Calculated properties

We ran r2SCAN ΔSCF on a Zn atom (neighbours O at 1.87, 1.88 and 1.88 Å; nearest metal Zn at 2.99 Å; 2.47 Å from the defect) at an O vacancy (charge +2; the missing O was bonded to 4 Zn; nearest metals Zn at 1.9 Å, Zn at 2.0 Å, Zn at 2.2 Å, Zn at 2.5 Å and Zn at 3.4 Å) in amorphous 1:1:4 indium-gallium-zinc oxide (remark: not checked against measurements; a learned potential made the glass; includes a lasting rearrangement of the glass; without the cell's charged background, about 0.2 eV higher per unit of positive charge) and found that its ΔEB(Zn 2p) with respect to the pristine-film Zn average is 0.74 eV. We ran DFT-HSE06 on a pair made of a Ti dopant on a Hf site and a Si dopant on a Hf site in ferroelectric orthorhombic HfO2 (charge +1, spin 1/2, about C1 symmetry, nucleus: Hf with 7 O at 2.00 to 2.47 Å, 2.47 Å from the atom with the most spin) (remark: a lower, rearranged state exists; the electron may be partly the host's own; the isotropic part lacks core polarization) and found that its Hf-177 isotropic HFCC is -5.15 MHz and its axial part (A∥ − A_iso)/2 of the ¹⁷⁷Hf hyperfine tensor is -0.09 MHz. When the etch step Br2(g) → Br (on 1 C and 1 Si) + Br (on 1 Si) (Br2 breaking its Br-Br bond) on bare 4H-SiC(11-20) (1.07 nm² cell) is calculated with RPBE//r2SCAN+rVV10 (remark: not checked against measurements), the activation energy Ea, referenced to the adsorbed state is 0.02 eV, the relative energy of the transition state, with the separated reactants as zero is -0.68 eV and the activation energy of the reverse reaction is 0.49 eV. When the dissociative step O2* → 2 O* on the Ru(10-15) slab precovered to 2.4 Me-amd nm⁻² (1.69 nm² cell, Me-amd: N,N'-dimethylacetamidinate) is calculated with RPBE//rev-vdW-DF2 (remark: an adsorbed state may be short-lived; it may split as it lands), the forward barrier Ea,fwd, referenced to the adsorbed reactant is 0.01 eV. We ran DFT-r2SCAN on co-substituted orthorhombic Hf0.5Zr0.5O2 (space group Pbcn, No. 60) with 6.25% Al occupancy of the cation sites and 3.12% Cl occupancy of the anion sites (zero pressure, one Hf15Zr15Al2O62Cl2 SQS) (remark: not checked against measurements) and found that its energy above the polar orthorhombic phase (Pca2_1) is 8.9 meV per formula unit. We ran r2SCAN-D4//ωB97X-D3(BJ) on the gas-phase dissociative ionization e⁻ + V(vinyl)4 → V(vinyl)3⁺ (rearranged) + C2H3 + 2 e⁻ (remark: not checked against measurements) and found that its thermodynamic threshold energy at 0 K is 8.51 eV. When an ordered monolayer of the carboxylic acid C7HF5O2 (R-COOH → RCOO* + H*, R = pentafluorophenyl, H* on a surface anion) on bare (111) surface of Cu2O (2.15 × 10¹⁴ molecules/cm², 2 per cell) is calculated with rev-vdW-DF2 (remark: this kind of calculation missed its lab check; such tilts were far too large; a non-stoichiometric surface may be more stable; protons moved, so the layer isn't quite the equation's product; includes a rearrangement of the surface), the tail tilt ⟨θ⟩ from the surface normal is 30.5 deg. We ran PBEsol on r2SCAN geometries on one impact of a neutral 25 eV Xe atom on restructured form of amorphous SiO2 with F (normal incidence, impact line 0.56 Å from a F atom 1.4 Å below the top and 0.92 Å from a Si atom 2.3 Å below the top, slab at 0 K, at peak force on the projectile) (remark: not checked against measurements; one trajectory, not a mean; a learned potential made the glass) and found that its potential energy with respect to the substrate at rest and the projectile at infinite separation is 4.08 eV. When a Tc dopant on a Si site in β-Si3N4 (charge -2, spin 1/2, about C1 symmetry, nucleus: Tc with 5 N at 1.96 to 2.45 Å, part of the defect and with the most spin) is calculated with DD-PBE0 on HSE06 geometries (remark: transition-metal guests' couplings missed their lab check; the orbital term is left out, and may be large), the ⁹⁹Tc Fermi contact coupling is -249 MHz and the technetium-99 anisotropic hyperfine coupling b (A∥ = a + 2b) is -114 MHz. When an As interstitial in ordered Mg0.25Zn0.75Se (#215) (ordered phase of the alloy) is calculated with DFT-HSE06 (remark: a lower state may be missing; the guest may have taken a host atom's site; a further charge may be stable; this method missed its lab check), the most positive stable charge state is 3 e. When a C atom (in C2H6ClSi; bonded to 3 H and Si; one of 2 alike) of reacted SiMe3Cl (split into C2H6ClSi (on C) and CH3 (on C)) on clean diamond C(100)(2×1), symmetric-dimer reconstruction (adsorbed at an areal density of 0.99/nm²) is calculated with HSE06 ΔSCF on r2SCAN+rVV10 geometries (remark: its lab check passed, but had no case like this; other products may be lower), the C 1s core ionization energy (relative to the vacuum level of the surface with no adsorbate, calibrated using one experimental peak) is 289.44 eV and the carbon 1s core-electron binding energy shift (ΔCEBE) from the same level in the substrate is -1.56 eV. When aqueous [Sn(C3H2O4)(OH)3(H2O)]⁻ (distorted octahedral, singlet, ligand bound by 2 carboxyl O; ligand, in any protonation state: malonate) is calculated with ωB97M-V/SMD//B3LYP-D4 with no outer waters, the highest occupied MO energy is -10.075 eV, the LUMO eigenvalue (state may have diffuse character) is 0.403 eV, the ΔG_solv (implicit solvent) is -314.1 kJ mol⁻¹ and the total dipole moment (COM origin) is 10.21 D. When an O atom (bonded to 3 Ga and 1 Zn; to 2 Ga and 1 Zn without the defect; 2.39 Å from the defect) at an O vacancy holding two H (charge 0; as two H on metals; the missing O was bonded to 2 Ga and 2 Zn; nearest metals Zn at 1.7 Å, Ga at 2.0 Å, Ga at 2.2 Å, Zn at 2.4 Å and Zn at 3.5 Å) in a-GaZnO (Ga:Zn = 2:1) is calculated with LAK on r2SCAN geometries (remark: such values missed their lab check; a learned potential made the glass), the ¹⁷O quadrupolar coupling constant C_Q is 3.14 MHz. We ran HSE06 on r2SCAN geometries on an extra Sr atom in hydrogenated amorphous silicon carbide (SiC:H) with 42% H (q = 0 e, averaged over the simulation cells) (remark: not checked against measurements; the glass is a bond-switching model; a lower path may be missing; charge or spin leaves the guest in some cells) and found that its barrier to diffuse 10 Å from its lowest-energy site is 2.91 eV. When perovskite BaZrO3 with 1 Mg for Zr and 2 Ta for Zr in 8 formula units (lowest arrangement found, stress-free, space group P4/mmm, pseudocubic axes a ≤ b ≤ c, single domain at 0 K and fixed strain) is calculated with r2SCAN+rVV10 with PBEsol's Born charges and ε∞ (remark: this method missed its lab check; its symmetry isn't settled), the mean static relative permittivity is 48.7, the static relative permittivity along the a axis is 48.3, the static κ along the b axis is 48.9 and the static εr along c is 48.9. We ran HSE06 on r2SCAN+rVV10 geometries on (Ta, N)-codoped ZrO2 in the antipolar Pbca structure (6.25% cation and 3.12% anion substitution, respectively) (zero pressure, one Zr30Ta2O62N2 SQS) (remark: not checked against measurements) and found that its energy above the polar orthorhombic phase (Pca2_1) is -5.4 meV per formula unit. We ran DFT-r2SCAN on a free-standing (110) nanofilm (thickness 0.22 nm) of Ru2Al3 (#139) (1 monolayer, 300 K, transport along [1-10]) (remark: not checked against measurements; magnetic here, unlike the bulk, perhaps spuriously) and found that its width-normalised ballistic conductance for a chemical potential shift of -0.2 eV is 3.70 G₀/nm, its width-normalised ballistic conductance for a chemical potential shift of -0.1 eV is 4.10 G₀/nm, its width-normalised ballistic conductance for a chemical potential shift of +0.1 eV is 4.12 G₀/nm and its width-normalised ballistic conductance for a chemical potential shift of +0.2 eV is 4.06 G₀/nm. We ran optB88-vdW//rev-vdW-DF2 on an adlayer of dmap on Al/Cu-terminated θ-CuAl2(101) (1.88 nm² cell, dmap: 1-dimethylamino-2-propoxide) (remark: not checked against measurements) and found that its average formation energy per adsorbate at a coverage of 0.5 nm⁻², relative to gas-phase CH4, H2O, NH3 and H2 is 2.17 eV, its average formation energy per adsorbate at a coverage of 1.1 nm⁻², relative to gas-phase CH4, H2O, NH3 and H2 is 2.35 eV, its average formation energy per adsorbate at a coverage of 1.6 nm⁻², relative to gas-phase CH4, H2O, NH3 and H2 is 2.50 eV, its average formation energy per adsorbate at a coverage of 2.1 nm⁻², relative to gas-phase CH4, H2O, NH3 and H2 is 2.61 eV, its average formation energy per adsorbate at a coverage of 2.7 nm⁻², relative to gas-phase CH4, H2O, NH3 and H2 is 2.70 eV and its average formation energy per adsorbate at a coverage of 4.3 nm⁻², relative to gas-phase CH4, H2O, NH3 and H2 is 2.98 eV. We ran DFT-HSE06 on Y on La's site next to interstitial H in hexagonal La2O3 (P-3m1) (in its lowest form at each charge) (remark: not checked against measurements) and found that its relaxation volume of the defect with charge +1, electron chemical potential at the VBM is -0.7 Å3, its relaxation volume of the defect with charge +1, electron chemical potential at the CBM is 0.1 Å3, its gradient of formation energy against tensile biaxial strain, (001) plane, charge +1, p-type limit (EF at VBM) is 2 meV/%, its dE_f/dε for uniaxial stress ∥ [100] (ε > 0 in tension, q = +1, EF = E_VBM, min. over orientations) is -31 meV/% and its maximum strain derivative of the defect formation energy over orientations, uniaxial tension along [100], charge state +1, Fermi level at the VBM is 24 meV/%. When the reaction C3H7* → H* + C3H6(g) (β-hydride elimination; the group's β H atom goes to a surface Ge atom that is two bonds from its site) at the two atoms of one dimer (Ge-C3H7 and Ge-H) on otherwise clean germanium (001)-(2×1) surface (surface supercell of 2.56 nm²) is calculated with r2SCAN+rVV10, the H–Ge distance for the bond formed in the reaction, in the product is 1.55 angstrom. We ran binary-encounter-Bethe (BEB) theory on G0W0 levels//ωB97X-D3(BJ) on gaseous GeMeI2 (name: diiodo(methyl)germanium) (remark: not checked against measurements) and found that its electron impact energy at maximum σ_ion is 54 eV. We ran a mean-field microkinetic model on rev-vdW-DF2 (worse than guessing on published processes) on thermal ALD of Rh on Rh(100) from Rh(EtCp)(chd), then N2H4 (doses: 10 Pa for 2 s then 100 Pa for 10 s, with 5 s purges, chd: 1,3-cyclohexadiene) (remark: this model missed its lab check; the model has no sink for the precursor's carbon, so any that stays limits growth; rests on which adsorbates are assumed to crowd each other; the precursor may go on decomposing, so the real window may end far lower; near this end, the cycles swing, perhaps falsely, and their mean is taken) and found that its lower bound of the atomic layer deposition temperature window, scanned over 50–400 °C is 400 °C. When a surface Cl atom (bonded to Ge, and to Ga of the adsorbate; 0.2 Å above the adsorbate-free surface's top heavy atom) beside reacted GaMe3 (split into C2H6ClGa (with Cl from the slab, on Cl) and CH3 (on Ge)) on Cl-terminated Si0.5Ge0.5(100)-(2×1) (one Cl per dimer atom) (adsorbed at an areal density of 0.82/nm²) is calculated with HSE06 ΔSCF on r2SCAN+rVV10 geometries (remark: its lab check passed, but had no case like this; one random arrangement of the alloy; other products may be lower), the Cl 2p3/2 core ionization energy (relative to the vacuum level of the surface with no adsorbate, calibrated using one experimental peak) is 204.81 eV. We ran dielectric-dependent range-separated hybrid r2SCAN on Bi-for-Mo substitution in a freestanding 2H-phase MoSe2 monolayer (remark: the defect holds the carrier little better than the perfect sheet does; a charge is only barely stable; such values missed their lab check) and found that its transition level ε(-/2-) measured from the VBM is 2.31 eV, its transition level ε(-/2-) measured down from the CBM is 0.13 eV and its defect level ε(-1/-2) with respect to the vacuum level is -3.68 eV. When the reaction Al(iPr-amd)(CH3)* → Al(CH3)* + iPr-amd* on Al-terminated NiAl(100) (iPr-amd: N,N'-diisopropylacetamidinate) is calculated with harmonic transition-state theory on rev-vdW-DF2 (remark: this method missed its lab check on barriers; DFT didn't follow the whole path), the log10 of the rate constant of the forward reaction in s⁻¹ at 200 °C is 3.2, the log10 of the rate constant of the forward reaction in s⁻¹ at 300 °C is 4.9, the log10 of the rate constant of the forward reaction in s⁻¹ at 400 °C is 6.1 and the lg(k_rev/s⁻¹) at 300 °C, site-normalised, unit coverages is -1.2. We ran HSE06 on r2SCAN geometries on an O atom (bonded to 4 Zn; 3.58 Å from the defect) at interstitial H (charge -1; as a hydroxyl; nearest metals Zn at 2.5 Å, Ga at 2.5 Å, Zn at 2.6 Å, Zn at 2.7 Å and Zn at 3.0 Å) in amorphous Ga-Zn oxide (Ga:Zn = 1:2) (remark: such values missed their lab check; a learned potential made the glass; metals trap two of the electrons, and in HSE06 such forms are almost never as stable as charge +1; includes a lasting rearrangement of the glass) and found that its ¹⁷O quadrupolar coupling constant C_Q is -2.45 MHz. We ran BEEF-vdW on rev-vdW-DF2 geometries on an ordered monolayer of the sulfonic acid C6H6O3S (R-SO3H → RSO3* + ½ H2, R = phenyl) on bare (110) surface of RuAl (3.19 × 10¹⁴ molecules/cm², 2 per cell) (remark: this kind of calculation missed its lab check; r2SCAN+rVV10's magnetism here may be an artefact; such changes were mostly too negative; a ring has leant over, and binds through its carbons) and found that its ΔWF upon coating is -1.26 eV. We ran DFT-HSE06 on a pair made of a N dopant on an O site and an Al dopant on a Mg site in B1 MgO (minimum-energy configuration at every charge state) (remark: the supercell may bias an open shell's anisotropy; not checked against measurements) and found that its CTL (+1/0) referenced to the valence band edge, cell volume changed hydrostatically by -1.5% is 1.758 eV, its CTL (+1/0) referenced to the valence band edge, cell volume changed hydrostatically by +1.5% is 1.769 eV, its ε(+1/0) − E_VBM at -2% (001) biaxial strain, lowest-energy orientation is 1.702 eV, its ε(+1/0) − E_VBM at +2% (001) biaxial strain, lowest-energy orientation is 1.744 eV, its Fermi level above EV at which the stable charge state changes between +1 and 0, for the lowest-energy defect orientation at -1% strain under uniaxial stress along [110] is 1.757 eV and its Fermi level above EV at which the stable charge state changes between +1 and 0, for the lowest-energy defect orientation at +1% strain under uniaxial stress along [110] is 1.752 eV. When the band of the Al-O stretch of OH bonded to two Al (4 modes per cell) at the reacting site after the step O-H* + MoOCl4 → O-MoOCl3* + HCl on hydroxylated α-Al2O3(0001) slab bearing 15.3 bridging OH per square nanometer of surface (simulation cell of 1.4 nm²) is calculated with DFT-PBEsol (remark: the product may have lower forms), the bond length averaged over the stretching bonds is 1.808 angstrom. We ran r2SCAN+rVV10 on HfO2:La,V (9.38 and 9.38 cat%, respectively) in the monoclinic P21/c phase (zero pressure, one Hf26La3V3O64 SQS) and found that its average Bader charge of La is 2.14 e, its average Bader charge of Hf is 2.72 e, its average Bader charge of V is 2.36 e and its average Bader charge of O is -1.31 e. When an ordered monolayer of the thiol C12H10S (R-SH → RS* + ½ H2, R = biphenyl-4-yl) on bare Ta(110) is calculated with optB88-vdW on rev-vdW-DF2 geometries (remark: this kind of calculation missed its lab check; at one density or more, a packing with broken molecules is lower, so the layer may not last), the molecular areal density of lowest energy per molecule (candidates 3.72, 4.35 and 5.21) is 4.35 molecules/nm². We ran HSE06 on r2SCAN geometries on Zn2SnO4 (P4122) with Al at 3.1×10²¹ cm⁻³ on 12.5% of Zn sites (periodic supercell, dopant charge state q = 0, site next to 6 O, undoped r2SCAN cell parameters, SOC not included) (remark: not checked against measurements) and found that its energy shift of the bottom of the conduction band on doping, with the cores of the host atoms lined up is -0.430 eV, its CBM spectral weight is 99 % and its Al character of the CBM is 2.1 %.